r2SCAN+U gives orthorhombic Zr₁₁VO₂₄ (zirconium vanadium oxide) (Pmm2, #25) a calculated electronic band gap Eg in the nonpolar reference state of 0.99 eV.

DFT (r2SCAN) predicts that monoclinic LaP₂ (lanthanum phosphide) (Cc, #9) has a calculated electronic band gap Eg in the nonpolar reference state of 0.25 eV.

r2SCAN+rVV10 predicts that rhombohedral HgP₂ (mercury phosphide) (R3m, #160) has a calculated electronic band gap Eg in the nonpolar reference state of 0.25 eV.

DFT (r2SCAN) predicts that Ba5Bi2O9(O2) (C2) has a calculated electronic band gap Eg in the nonpolar reference state of 1.61 eV.

DFT (r2SCAN) gives Zn3Ti2O7 (Cmc21) a calculated electronic band gap Eg in the nonpolar reference state of 2.26 eV.

r2SCAN+U predicts that orthorhombic CsMn₂V₂O₇Cl (Pma2, #28) has a calculated electronic band gap Eg in the nonpolar reference state of 2.21 eV.

DFT (r2SCAN) predicts that monoclinic Ta₁₂MoO₃₃ (tantalum molybdenum oxide) (C2, #5) has a calculated electronic band gap Eg in the nonpolar reference state of 0.31 eV.

r2SCAN+rVV10 predicts that Hg3CdS4 (Pmn21) has a calculated electronic band gap Eg in the nonpolar reference state of 0.26 eV.

DFT (r2SCAN) gives monoclinic Sr₆Sc₂Al₄O₁₅ (strontium scandium aluminum oxide) (C2, #5) a calculated electronic band gap Eg in the nonpolar reference state of 4.42 eV.

DFT (r2SCAN) predicts that Li3GaGeO5 (Pna21) has a calculated electronic band gap Eg in the nonpolar reference state of 3.70 eV.

DFT (r2SCAN) gives rhombohedral CaBi₂PtO₆ (calcium bismuth platinum oxide) (R3, #146) a calculated electronic band gap Eg in the nonpolar reference state of 2.02 eV.

r2SCAN+rVV10 predicts that β-ZrI₂ has a calculated electronic band gap Eg in the nonpolar reference state of 0.30 eV.

DFT (r2SCAN) predicts that rhombohedral Bi₂MgZrO₆ (bismuth magnesium zirconium oxide) (R3, #146) has a calculated electronic band gap Eg in the nonpolar reference state of 2.95 eV.

DFT (r2SCAN) predicts that tetragonal TbAgSe₂ (terbium silver selenide) (I4₁md, #109) (remark: 4f levels left out) has a calculated electronic band gap Eg in the nonpolar reference state of 0.91 eV.

DFT (r2SCAN) predicts that SrCa(O2)2 (C2) has a calculated electronic band gap Eg in the nonpolar reference state of 3.62 eV.